Calculated properties

PBEsol gives cubic TiRuTe in F-43m (lattice fixed to that of TiFeTe) a lowest optical phonon at the zone centre (negative if imaginary) of 261.2 cm⁻¹, a mean electronic relative permittivity of 17.94, a long-wavelength refractive index (mean over directions) of 4.235 and a birefringence (extraordinary less ordinary index) of 0.000. PBEsol predicts that orthorhombic CaAuLi in Imm2 (at a pressure of 3 GPa) has a lowest optical phonon at the zone centre (negative if imaginary) of 55.25 cm⁻¹. rVV10 gives monoclinic Zr₃Se₄TeS in Cm (remark: doubtful: the gap is so narrow that the bands may be inverted) a hole mass (harmonic mean over directions) of 0.248 m_e. LDA gives Cd3HgS2Te2 in P3m1 (+2% uniaxial strain along [0001], other dimensions held) an energy relative to the unstrained cell of 3.111 meV/atom and a uniaxial stress, positive in tension of 1.708 GPa. WC gives rhombohedral Ga₅PN₂Sb₂ in R3m (remark: doubtful: it includes the strain energy of another functional's geometry) a formation energy of -0.01 eV/atom. r2SCAN gives tetragonal LiAgB₂Te₄ in I-4 a formation energy of -0.07 eV/atom. r2SCAN predicts that orthorhombic GaIn₂AlN₄ in Cmmm has a lowest optical phonon at the zone centre (negative if imaginary) of -180.9 cm⁻¹. PBEsol predicts that tetragonal Pt₃Zn in I4/mmm (lattice fixed to that of Ir₃Zn) has a phonon-limited resistivity at 300 K of 25.8 μΩ cm.